DFT results

r²SCAN predicts that the (100) surface of zircon-type ScAsO4 (I41/amd) has an ionization energy of 8.0 eV. r²SCAN+rVV10 gives ThZnAsN (P4/nmm) a net magnetic moment of 0.0 μB/atom.